Task: estimate the r2SCAN result for a Zn atom (neighbours O at 2.01, 2.02 and 2.06 Å; H at 1.69 Å; nearest metal Zn at 2.88 Å; 1.69 Å from the defect) at an O vacancy holding one H (charge +1; as H on metal; the missing O was bonded to 1 Ga and 3 Zn; nearest metals Zn at 1.8 Å, Zn at 1.8 Å, Zn at 2.7 Å, Zn at 2.9 Å and Ga at 2.9 Å) in a-InGaZnO (In:Ga:Zn = 1:3:6) (remark: not checked against measurements; a learned potential made the glass; includes a lasting rearrangement of the glass; without the cell's charged background, about 0.2 eV higher per unit of positive charge; with the core hole its sign may differ).
Answer: initial-state zinc 1s core-electron binding energy minus its mean value in the film without defects 0.65 eV and initial-state chemical shift of the Zn 1s XPS binding energy from the same atom's defect-free value 0.54 eV

Task: estimate the r2SCAN result for a Zn atom (bonded to 3 O and 1 H; to 4 O without the defect; 1.74 Å from the defect) at an O vacancy holding two H (charge 0; as two H on metals; the missing O was bonded to 1 Ga and 3 Zn; nearest metals Ga at 1.6 Å, Zn at 2.1 Å, Zn at 2.2 Å, Zn at 3.0 Å and Zn at 3.5 Å) in amorphous Ga-Zn oxide (Ga:Zn = 1:5) (remark: not checked against measurements; a learned potential made the glass; includes a lasting rearrangement of the glass; with the core hole its sign may differ).
Answer: initial-state zinc 1s core-electron binding energy minus its mean value in the film without defects 0.64 eV and initial-state chemical shift of the Zn 1s XPS binding energy from the same atom's defect-free value 0.76 eV

Q: What does r2SCAN give for a Zn atom (bonded to 4 O and 1 H; to 4 O without the defect; 1.99 Å from the defect) at an O vacancy with one H 2.2 Å away (charge -1; as H on metal; the missing O was bonded to 4 In; the metals nearest to the vacant site are In at 1.8 Å, In at 2.0 Å, In at 2.4 Å, In at 2.6 Å and In at 3.7 Å) in amorphous In-Ga-Zn oxide (In:Ga:Zn = 3:1:1) (remark: not checked against measurements; a learned potential made the glass; it may ionize in a larger cell; metals trap two of the electrons, and in HSE06 such forms are almost never as stable as charge +1; without the cell's charged background, about 0.2 eV higher per unit of positive charge; with the core hole its sign may differ)?
A: The initial-state zinc 1s core-electron binding energy minus its mean value in the film without defects is 0.01 eV and the initial-state chemical shift of the Zn 1s XPS binding energy from the same atom's defect-free value is -0.06 eV.

Q: What does r2SCAN give for a Zn atom (bonded to 4 O; 3.72 Å from the defect) at interstitial H (charge +1; as a hydroxyl; nearest metals In at 2.6 Å, Zn at 2.7 Å, In at 2.8 Å, Zn at 2.9 Å and In at 3.0 Å) in a-InGaZnO (In:Ga:Zn = 1:2:1) (remark: not checked against measurements; a learned potential made the glass; without the cell's charged background, about 0.2 eV higher per unit of positive charge; with the core hole its sign may differ)?
A: The initial-state zinc 1s core-electron binding energy minus its mean value in the film without defects is 0.25 eV and the initial-state chemical shift of the Zn 1s XPS binding energy from the same atom's defect-free value is 0.03 eV.